Calculations on the reaction SiHCl3(g) + H* → SiHCl2* + HCl(g) (exchange with a surface group; the two bonds swap partners) at a surface Si atom on H-covered Si(110) (1.25 nm² cell) with RPBE//r2SCAN+rVV10 (remark: not checked against measurements) yield an adsorption energy before reaction (negative if bound) of 0.16 eV, a reaction energy (from the separated reactants to the separated products) of 1.10 eV, a reaction energy (from the separated reactants to the adsorbed products, before desorption) of 1.14 eV and a desorption energy of the gaseous product of -0.04 eV. With PBEsol ΔSCF on r2SCAN+rVV10 geometries, we obtain for an N atom (bonded to 2 C and Zr, and to Ga of the surface) of intact adsorbed Zr(NMe2)4 on amorphous InGaZnO4 with 6.9 OH per nm² (coverage 0.86 per nm²) (remark: not checked against measurements; one small patch, and a learned potential made the glass; the surface is metastable, as it has a lower form; at best metastable, as a reacted form is lower) a core-level N 1s binding-energy shift (relative to N bonded to 2 C and Zr in gaseous Zr(NMe2)4) of 0.49 eV.